First-principles data

* H interstitial close to the Si(111)/SiO2 interface, position 2.0 Å into a-SiO2 from interface 1, 1 O nearest neighbours at charge +1, 1 Si nearest neighbours at charge -1, E_F at the top of the Si valence band, chemical potential set by H2 molecules: HISS (remark: one site in one model; its rebonding leaves an atom further out short of a bond; the defect moves or rebonds away from this site; not checked against measurements) formation energy, charge state 0 1.20 eV
* α-Al2O3, pair made of a Hf-for-Al substitution and a C-for-Al substitution, charge +2, atom: Hf with 6 O at 2.02 to 2.06 Å, part of the defect: r2SCAN ΔSCF (remark: such values missed their lab check, which had only other elements; the frozen core may make Hf's shifts 10 to 20% too large) Hf 4f BE shift referenced to the hafnium-on-aluminum defect with charge +1 -0.44 eV, Hf 4f BE shift due to initial-state effects, relative to the Hf-on-Al defect at q = +1 -0.48 eV, final-state relaxation contribution to the Hf 4f BE shift (reference: Hf on the Al sublattice at charge +1) 0.04 eV
* reaction Rh(cyclo[CH2CH2CHCHCH2CHCHCH])(Cp)* → Rh(Cp)* + cyclo[CH2CH2CHCHCH2CHCHCH]* on Rh(100): RPBE//rev-vdW-DF2 (remark: an adsorbate's ring lies on the surface, and has nearly left its metal; close to its periodic image, so may depend on the cell's size; DFT didn't follow the whole path; an earlier saddle may be higher) activation energy (E_a) relative to the adsorbed reactant state 0.79 eV
* wurtzite GaN (P63mc), Cd on Ga's site next to Sc on Ga's site, charge 0, spin 1/2, about Cs symmetry, nucleus: Ga with 4 N at 1.93 to 1.95 Å, 1.95 Å from the atom with the most spin, mean of 2 alike: DFT-HSE06 (remark: the isotropic part lacks core polarization) ⁶⁹Ga isotropic hyperfine coupling -85.5 MHz, anisotropic part (A∥ − a_iso)/2 of the ⁶⁹Ga hyperfine interaction 1.16 MHz
* aluminum diffusion along the Σ11 (332)[1-10] symmetric tilt grain boundary in face-centered cubic copper: DFT-r2SCAN (remark: this method missed its lab check) segregation energy from the Cu lattice interior, most stable bulk site as reference (negative = stable segregation) -0.12 eV
* anatase TiO2, Ge-for-Ti substitution, M_tot = 1 μ_B at q = +1, M_tot = 0 μ_B at q = 0: DD-r2SCAN (remark: the host also self-traps holes; from an extrapolated curve; such barriers missed their lab check, and real ones can be far lower) classical hole trapping barrier from configuration-coordinate potential energy curves, defect charge 0 before capture 0.03 eV, Marcus barrier for hole capture in charge state 0 0.04 eV
* the aqueous cleavage of the Si-N bond of Si(NH2)2(OH)-NHSiH3 (a cluster model of silicon nitride) by HF2⁻, 2 further explicit waters, etchant at 1 mol/L, associative path: DLPNO-CCSD(T)/CBS//B3LYP-D4 plus ωB97M-V/SMD solvation (remark: this method missed its lab check) Gibbs energy ΔG at 25 °C of the third intermediate (an adduct) referenced to infinitely separated reactants 33.6 kJ mol⁻¹, TS4 free energy referenced to the infinitely separated reactants (Si–N bond rupture and H transfer, 25 °C) 42.4 kJ mol⁻¹, ΔG_PC relative to isolated reactants (T = 25 °C) -41.6 kJ mol⁻¹
* α-quartz GeO2 (P3121), interstitial H next to interstitial H, charge +1, spin 1/2, about C1 symmetry, nucleus: Ge with 4 O at 1.73 to 1.74 Å, 3.3 Å from the atom with the most spin: DD-PBE0 on HSE06 geometries (remark: this charge is never the stable one) germanium-73 quadrupole coupling constant (QCC) 10.3 MHz, Voronoi spin population of the atom 0.014 electrons
* ScAl (Pm-3m), Hf diffusing by the vacancy mechanism, Sc-site substitutional–vacancy pair, vacancy also on the Sc site: optB86b-vdW on r2SCAN geometries (remark: not checked against measurements; the whole cell distorts, so it may depend on the cell's size; activation energies built on it missed their lab check) migration barrier in all three dimensions 1.68 eV, E_saddle,max (solute hops) − E_min (solute–vacancy pair) 1.68 eV
* additional He atom in a-Ta4N5, in one cell, at the highest saddle of the easiest endless path, with nearby atoms N 1.95, N 1.96, Ta 2.15, N 2.19, N 2.23, Ta 2.28, Ta 2.63, Ta 2.71 Å away: DFT-r2SCAN (remark: a learned potential made the glass; no mode is imaginary here, as the unstable one also moves the host) frequency of the lowest of three localized He vibrations with the host held fixed 186 cm-1, second-highest of the three vibrational frequencies of He in the frozen host 555 cm-1, wavenumber of the highest of three localised helium modes in a rigid host 974 cm-1
* amorphous In-Zn-O with In:Zn = 1:2, Zn atom (bonded to 5 O; 3.18 Å from the defect) at an O vacancy holding two H (charge +2; as one H on metal and a hydroxyl; the missing O was bonded to 2 In and 2 Zn; nearest metals Zn at 1.9 Å, In at 2.4 Å, Zn at 2.7 Å, In at 2.7 Å and Zn at 3.1 Å): HSE06 on r2SCAN geometries (remark: such values missed their lab check; a learned potential made the glass) ⁶⁷Zn quadrupole coupling constant (C_Q) -21.5 MHz
* SrTiO3 in non-crystalline form, reaction Sr-O + NH3 → Sr-NH2 + H-O of one molecule with one Sr-O bond, a 2.61-Å bond chosen so that the product is low in energy, with 8 O on the attacked Sr and 1 Ti plus 3 Sr on the leaving O at 87°, 104° and 159° to the bond: r2SCAN+rVV10 (remark: this method missed its lab check on reaction energies; a learned potential made the glass; other bonds change too; the search is unsure in glasses with a metal; the attacked bond doesn't fully break) ΔG of reaction at 25 °C, 1 bar per gas 0.67 eV, ΔG of reaction at 400 °C, 1 bar per gas 1.30 eV, ΔG of reaction at 900 °C, 1 bar per gas 2.08 eV
* amorphous In-Zn oxide (In:Zn = 1:5), random O atom, defect-free: r2SCAN with half a core hole (remark: such values missed their lab check; a learned potential made the glass) arithmetic mean of the oxygen K-edge onsets of 48 sites (defined at 0.25 Mb, 1 eV spectral broadening, energy axis calibrated with the measured ZnO peak) 531.65 eV, lower end of the range of oxygen K-edge onsets across 48 sites (defined at 0.25 Mb, 1 eV spectral broadening, energy axis calibrated with the measured ZnO peak) 530.92 eV, 48-site maximum of the O K-shell photoabsorption threshold E_th (0.25 Mb crossing, 1 eV smearing, calibrated to the experimental ZnO peak position) 532.35 eV, SD (1σ) of the O K-edge XANES onset energy over 48 sites 0.35 eV, mean E_onset at the O K edge (6 sites bonded to 2 In + 2 Zn, threshold 0.25 Mb, broadening 1 eV, calibrated to expt. ZnO peak) 531.44 eV, mean E_onset at the O K edge (4 sites bonded to 1 In + 2 Zn, threshold 0.25 Mb, broadening 1 eV, calibrated to expt. ZnO peak) 531.10 eV
* second transition state in the aqueous cleavage of the Ge-Ge bond of GeH2(GeH3)-GeH3 (a cluster model of germanium) by water, 6 further explicit waters, in pure water, direct path with no adduct; at this point: H transfer: ωB97M-V/SMD//B3LYP-D4 q_IAO(central Ge) 0.67 e, IAO charge on the leaving Ge -0.19 e
* amorphous In-Ga oxide (In:Ga = 1:5), O atom (bonded to 2 Ga; 2.85 Å from the defect) at an O vacancy holding one H (charge +1; as H on metal; the missing O was bonded to 1 In and 2 Ga; nearest metals Ga at 1.7 Å, Ga at 1.8 Å, In at 2.6 Å, Ga at 3.3 Å and In at 3.7 Å): DFT-r2SCAN (remark: not checked against measurements; a learned potential made the glass; without the cell's charged background, about 0.2 eV higher per unit of positive charge; with the core hole its sign may differ) ΔE_B(O 1s, initial state) with respect to the pristine-film O average -0.34 eV, O 1s binding energy shift in the initial-state approximation, relative to the same atom without the defect 0.02 eV
* palladium (111) surface, bare before adsorption, with 7.6 × 10¹⁴ F atoms/cm² adsorbed, removal of one surface atom as PdF2(g), in-plane supercell area: 0.79 nm2: rev-vdW-DF2//r2SCAN+rVV10 (remark: not checked against measurements; a rebuilt layer, which a real surface needn't reach; an upper bound; its electronic state is in doubt; r2SCAN+rVV10's magnetism here may be an artefact) energy cost of removal at the easiest site found, with any ligands abstracted from the surface 3.38 eV
* O-vacancy–2H complex near the interface of an Al2O3 overlayer on GaN(0001), 0.8 Å into amorphous Al2O3 from interface 1 (Ga face, (0001), of GaN): DFT-r2SCAN (remark: one site in one model; not checked against measurements) binding energy (positive if bound) relative to 2 separate atoms of interstitial H 5.1 Å into the amorphous Al2O3 (Fermi level at the CBM of GaN) 0.73 eV
* gas-phase activation of H2S by Rh(acac) to give the oxidative addition product RhH(acac)(SH), acac: acetylacetonate: transition-state theory with Eckart tunneling on r2SCAN-D4//ωB97X-D3(BJ) (remark: the same calculation in ωB97M-V missed its lab check on rates; in ωB97M-V at 300 °C it's limited by collisions, so only an upper bound; a ground state's spin is unsure; needs a change of spin, so may be far slower; overstated, as the saddle lies below the reactants; may be far slower at low pressure) log10 of the singlet-channel high-pressure limiting rate coefficient in cm³ molecule⁻¹ s⁻¹ at 100 °C -9.4, log10 of the singlet-channel high-pressure limiting rate coefficient in cm³ molecule⁻¹ s⁻¹ at 200 °C -9.3, log10 of the singlet-channel high-pressure limiting rate coefficient in cm³ molecule⁻¹ s⁻¹ at 300 °C -9.3, log10 of the singlet-channel high-pressure limiting rate coefficient in cm³ molecule⁻¹ s⁻¹ at 400 °C -9.3
* monoclinic ZrO2 (P21/c), C on O's site next to La on Zr's site, charge -1, on the O site with 4 Zr at 2.15 to 2.27 Å, atom: C with 1 O at 1.54 Å, 3 Zr at 2.10 to 2.37 Å and 1 La at 2.48 Å, part of the defect: r2SCAN ΔSCF (remark: such values missed their lab check) initial-state term of ΔE_B(C 1s) (reference: interstitial C, defect charge +4) -8.25 eV
* hydrolysis of the Si–F bond in Si(SiH3)3–F (a cluster model of halogen-etched silicon) in aqueous solution, no extra explicit waters, [etchant] = 1 mol/L, direct path with no adduct formed: LC-ωPBE-D3(BJ)/SMD//B3LYP-D4 (remark: this method missed its lab check) Gibbs free energy of activation ΔG‡ at 25 °C for the greatest climb from the reactants or any previously reached minimum 129.3 kJ mol⁻¹, base-10 logarithm of the per-bond Eyring rate (s⁻¹) in neat water at 25 °C -9.9
* a-InGaZnO (In:Ga:Zn = 1:4:1), O atom (neighbours Ga at 1.90 Å (which has 4 O), Zn at 1.99 Å (5 O), Ga at 2.00 Å (3 O); 2.53 Å from the defect) at an O vacancy (charge 0; the missing O was bonded to 3 Ga; nearest metals Ga at 2.2 Å, Ga at 2.3 Å, Ga at 2.3 Å, Zn at 2.8 Å and Ga at 3.1 Å): HSE06 on r2SCAN geometries (remark: such values missed their lab check; a learned potential made the glass; includes a lasting rearrangement of the glass) ¹⁷O C_Q -6.12 MHz, η (EFG) 0.65
* tetragonal P42/nmc Hf0.5Zr0.5O2 with Sr substituting 6.25% of the cation sites and charge-compensating vacancies on 3.12% of the O sites, epitaxially strained to the (001) plane of the polar phase at +2% biaxial strain, in its own lowest-energy orientation, single Hf15Zr15Sr2O62 SQS: r2SCAN+rVV10 (remark: not checked against measurements; the tetragonal cell is distorted, and is tetragonal only on average) direction-averaged optical permittivity 4.74
* the reaction H2O* + Br* → HBr* + OH* on Mo(321) precovered with 6.3 Br per nm², 1.11 nm² cell: rev-vdW-DF2 (remark: this method missed its lab check on clean surfaces' barriers; the saddle has no imaginary mode on a rigid slab; the saddle is mainly another motion than the bond's breaking; it binds differently on the clean surface) difference in gas-referenced transition-state energy between the covered and clean surfaces (covered − clean) 0.93 eV
* interstitial H near the interface of SiO2 on Si0.75Ge0.25(110) strained to Si, 9.4 Å into the Si0.75Ge0.25 from interface 2, bonded to 1 Ge + 1 Si at charge +1, bonded to 1 Si at charge -1: HISS (remark: one site in one model; a metastable level in HSE06; includes a wider rearrangement of the stack; the same calculation in HSE06 missed its lab check) ε(+1/0) − E_VBM, Si0.75Ge0.25 0.94 eV